crystal	system	method	remark	ε(0/-1) − E_VBM, a-Al2O3 [eV]
V_O + F near the interface of a-Al2O3 on a-SiO2	a-Al2O3 side of interface 1, d = 2.6 Å	DFT-HSE06	one site in one model; a metastable level; includes a wider rearrangement of the stack; this method missed its lab check	4.21